wurtzite AlN [P63mc], Co on Al's site, charge +2 by PBEsol (remark: from a small supercell, whose images affect the defect strongly) => minimum principal value of the onsite force-constant tensor Φ_ii of the cobalt atom 22.6 eV/Å², intermediate principal value of the onsite force-constant tensor Φ_ii of the cobalt atom 24.8 eV/Å², on-site spring constant k_max of cobalt in the direction of greatest stiffness 24.8 eV/Å²